Calculated properties

## perovskite BaSnO₃(100) slab, against: InP
r2SCAN results
remark: from the mean of two faces 2.0 eV apart
ionisation energy I at the semilocal level: 5.00 eV
semilocal electron affinity χ = E_vac − EC: 3.44 eV
measured: BaSnO3 (Pm-3m): ionisation energy 7.01 eV, electron affinity 3.91 eV